DFT results

formula & space group & theory & formation energy per atom [eV per atom] \\
\hline
Bi2NiHfO6 & P-1 & r²SCAN+U+rVV10 & -2.04 \\